{"formula": "Mg₂La₈In intermetallic", "sg": "C2/m", "case": "(001) facet, slab thickness = 15.2 Å", "xc": "r2SCAN meta-GGA", "mean distance to the nearest neighbour [Å]": 3.359, "distance between the film's outermost nuclei [Å]": 13.64, "shortest distance between two atoms [Å]": 3.241}